DFT results

Task: estimate the DFT (PBE) result for HfSiC2 (R3m).
Answer: ΔE_f -0.06 eV per atom

Task: estimate the WC result for rhombohedral sodium azide (remark: doubtful: it includes the strain energy of another functional's geometry).
Answer: ΔE_f -0.13 eV per atom
When NaN3 (R-3m) is measured, the formation enthalpy is 21.3 kJ/mol (298 K).

Task: estimate the r2SCAN meta-GGA result for Cu2RhPt (I4/mmm).
Answer: ΔE_f 0.00 eV per atom

Task: estimate the MACE-MPA-0 (machine-learned potential) result for ordered Nb0.5Ta0.5N (P-3m1, #164).
Answer: ΔE_f -1.02 eV per atom

Task: estimate the PBE+rVV10L result for WGeTi (I4mm).
Answer: ΔE_f -0.22 eV per atom

Q: What does MS2 give for ordered Ga0.5In0.5Sb (C222, #21)?
A: The ΔE_f is 0.00 eV per atom.

Q: What does DFT-LDA give for delafossite CuGaO2 (R-3m) (remark: doubtful: it includes the strain energy of another functional's geometry)?
A: The ΔE_f is -1.53 eV per atom.

Q: What does DFT (PBEsol) give for Pb1 Sr3 Te4 (Pm-3m, #221)?
A: The ΔE_f is -1.38 eV per atom.

Q: What does DFT (PBEsol) give for Sn1 Ti1 Y1 (P4/nmm, #129)?
A: The ΔE_f is -0.59 eV per atom.

Task: estimate the rev-vdW-DF2 result for C1 N2 Ti3 (I4/mmm, #139).
Answer: ΔE_f -1.64 eV per atom

Q: What does TPSS give for Ag1 Mg1 Sn1 (F-43m, #216)?
A: The ΔE_f is -0.14 eV per atom.

Task: estimate the r2SCAN+D3(BJ) result for ordered Mg0.75Zn0.25Te (P-43m, #215) (remark: doubtful: it includes the strain energy of another functional's geometry).
Answer: ΔE_f -0.89 eV per atom